Computed values

DFT-r2SCAN predicts that P migration by the interstitial mechanism in Ti2N [P42/mnm] (at rest P takes a site of N and pushes that atom out, at the highest saddle for diffusion in three dimensions, P next to 6 Ti and 1 N, host N displaced off the lattice sites) has a net Bader charge of phosphorus of -1.74 e and a QTAIM atomic basin volume of P of 19.3 Å³.
DFT-r2SCAN gives a complex of Te on the P site and a vacancy on the Ga sublattice in zinc-blende GaP (charge -2, atom: P with 3 Ga at 2.31 to 2.32 Å, 2.2 Å from the defect) a P Bader charge q (ground state) of -0.70 e and a defect-induced change in the Bader charge on phosphorus of 0.10 e.
DFT-r2SCAN gives a complex of Be on the In site and a P antisite on the In site in zinc-blende InP [F-43m] (charge -1, atom: P with 3 In at 2.49 to 2.51 Å and 1 P at 2.85 Å, 2.9 Å from the defect) a P Bader charge q (ground state) of -0.74 e and a defect-induced change in the Bader charge on phosphorus of 0.08 e.
DFT-r2SCAN predicts that P_i diffusion in IrO2 [P42/mnm] (highest TS for [001] diffusion, P coordination: 4 O + 4 Ir) has a net Bader charge of phosphorus of 0.98 e and a QTAIM atomic basin volume of P of 10.7 Å³.
DFT-r2SCAN predicts that phosphorus trapped by the vanadium vacancy in Si2V [P6222] (P coordinated by 8 Si and 4 V, one Si atom displaced from its own site onto the V sublattice) has a net Bader charge of phosphorus of -1.24 e and a QTAIM atomic basin volume of P of 15.2 Å³.
r2SCAN on r2SCAN+rVV10 geometries gives a P atom (bonded to 3 Cl, and to Ru of the surface) of intact adsorbed PCl3 on bare Ru(0001) (coverage 0.99 per nm²) (remark: at best metastable, as a reacted form is lower) a ground-state q_Bader(P) of 1.14 e, a final-state partial charge on P from Bader analysis, including the charge of the core hole of 0.40 e and a ΔN_Bader of the adsorbate (core-hole state minus ground state, overestimates charge transfer) of 1.26.
DFT-r2SCAN gives P interstitial in a-Cu50Ta50 (largest-void insertion with ionic relaxation, mean of the per-site values) (remark: a learned potential made the glass) a net atomic charge of P at its resting site from Bader analysis of -1.11 e, an atoms-in-molecules (AIM) volume of P at its stable site of 15.6 Å³, a magnetic moment of P at rest of 0 Bohr magnetons and a minimum interatomic distance to P at its resting site of 2.20 Å.
r2SCAN on r2SCAN+rVV10 geometries predicts that a P atom (bonded to 3 H, and to Hf of the surface) of intact adsorbed PH3 on amorphous HfO2 with 6.7 F per nm² (coverage 0.84 per nm²) (remark: one small patch, and a learned potential made the glass; the surface is metastable, as it has a lower form; a bond of the surface opens) has a ground-state q_Bader(P) of 1.49 e, a final-state partial charge on P from Bader analysis, including the charge of the core hole of 0.35 e and a ΔN_Bader of the adsorbate (core-hole state minus ground state, overestimates charge transfer) of 0.16.
DFT-r2SCAN predicts that a P interstitial defect in O2Ru [P42/mnm] (lowest-energy P interstitial, CN = 3 O, off-lattice displacement of host Ru) (remark: run without spin, though r2SCAN would give the crystal moments) has a net Bader charge of phosphorus of 2.88 e and a QTAIM atomic basin volume of P of 5.0 Å³.
r2SCAN on r2SCAN+rVV10 geometries gives a P atom (in C2H6O3P; bonded to 3 O, and to O of the surface) of the adsorbed product of the step O-H* + PO(OMe)3 → O-PO(OMe)2* + MeOH on α-cristobalite SiO2(101) surface with 4.9 single silanol groups per nm² (adsorbate coverage of 0.61 per nm²) (remark: the product may have lower forms) a ground-state q_Bader(P) of 3.75 e, a final-state partial charge on P from Bader analysis, including the charge of the core hole of 3.54 e and a ΔN_Bader of the adsorbate (core-hole state minus ground state, overestimates charge transfer) of 0.33.